DFT results

With transition-state theory on optB88-vdW//r2SCAN+rVV10, we obtain for the reaction RuO4 → RuO3* + O* at a full inhibitor layer of benzenethiol (bound by PhSH → C6H5* + S* + ½ H2; 1.9 per nm²) on bare Ru(0001) (1.57 nm² cell, gas at 10 Pa) (remark: not checked against measurements; other bonds change too; with estimated vibrations) a log10(k_−1/s⁻¹) for the reverse step at 250 °C of -1.8.
Calculations on an In atom (bonded to 5 O; 3.47 Å from the defect) at an O vacancy (charge +2; the missing O was bonded to 2 In, 1 Ga and 1 Zn; nearest metals Zn at 2.0 Å, Ga at 2.4 Å, In at 2.4 Å, In at 2.4 Å and Zn at 3.2 Å) in amorphous In-Ga-Zn oxide (In:Ga:Zn = 2:1:2) with r²SCAN (remark: such values missed their lab check, which had only other elements; a learned potential made the glass; includes a lasting rearrangement of the glass) yield a QCC C_Q for In-115 of 394 MHz and a quadrupole asymmetry parameter η of 0.37.
Calculations on an O atom (bonded to 2 In and 1 Ga; to 3 In and 1 Ga without the defect; 2.47 Å from the defect) at an O vacancy (charge +2; the missing O was bonded to 2 In and 1 Ga; nearest metals In at 2.1 Å, Ga at 2.4 Å, In at 2.8 Å, In at 3.1 Å and In at 3.5 Å) in amorphous indium-gallium oxide (3:1 In:Ga) with LAK on r2SCAN geometries (remark: such values missed their lab check; a learned potential made the glass; includes a lasting rearrangement of the glass) yield a ¹⁷O QCC (C_Q) of 5.07 MHz.
Calculations on perovskite CaTiO₃:La,Al (6 La_Ca + 6 Al_Ti per 8 f.u.) (one quasi-random cell, stress-free, space group Amm2, pseudocubic axes a ≤ b ≤ c, single domain at 0 K and fixed strain) with r2SCAN+rVV10 with PBEsol's Born charges and ε∞ (remark: this method missed its lab check; r2SCAN+rVV10 overestimates undoped CaTiO3's permittivity) yield a smallest principal value of the zero-frequency dielectric tensor of 25.0, a principal static dielectric constant ε2 (ε1 ≤ ε2 ≤ ε3) of 34.5 and a highest principal value of the static permittivity tensor of 36.9.
Calculations on Mo in place of Si at the MoSi₂(110) (tetragonal) / TaN(0001) (WC-type, Ta-terminated) coincidence interface (one antisite atom per 0.71 nm², matched at 4:9 surface cells, rotated by 0.1°, TaN strained by 2.8% and 2.5%) with PBEsol (remark: not checked against measurements; an idealized interface, with no sites tried inside the TaN) yield a solute binding energy at the most stable site relative to a substitutional site in bulk MoSi₂, negative if bound of -2.89 eV.
With PBE0-D3(BJ)//ωB97X-D3(BJ), we obtain for the gas-phase dissociative ionization e⁻ + WCp(NO) → W(NO) + Cp⁺ + 2 e⁻ (remark: not checked against measurements; a ground state's spin is unsure) an Eth (thermochemical, 0 K) of 12.42 eV.
With HSE06 at r2SCAN's lattice, we obtain for the (F_O + N_O) complex in Si₂N₂O (space group Cmc2₁) (charge 0, Cs symmetry, local vibrational mode: the highest of 2, an asymmetric Si-N-Si stretch) (remark: its lab check passed, but had no case like this) a harmonic wavenumber ν̃ of 1344 1/cm.
Calculations on CH₃O adlayer/C49-TiSi₂(021) (Si-terminated, a < c < b) (1.36 nm² cell) with r2SCAN+rVV10//rev-vdW-DF2 (remark: not checked against measurements; the surface itself rearranges; may be far too high, as forms that rebuild the surface were set aside) yield a coverage-dependent average formation energy per adsorbate, θ = 12.5 nm⁻², relative to CH₄, H₂O and H₂ in the gas phase of 0.51 eV.